First-principles data

H⁻ production by DEA to gas-phase RuH$_{2}$Cl with RuHCl as the neutral fragment by CCSD(T)//ωB97X-D3(BJ) (remark: not checked against measurements; a species has a lower, rearranged form; a ground state's spin is unsure) -> 0 K thermochemical limit for the reaction 1.77 eV
gas-phase dissociative electron attachment e⁻ + Sn(OH)(OiPr) → Sn(OiPr)⁻ + OH by r2SCAN-D4//ωB97X-D3(BJ) (remark: not checked against measurements) -> 0 K thermochemical limit for the reaction 2.95 eV